Computed values

crystal	space group	method	result
Li2PbF6	P-31m	DFT (PBEsol)	average electron effective mass 0.84 m_0
In4AsBi3	R3m	DFT (PBEsol)	compression modulus 39 GPa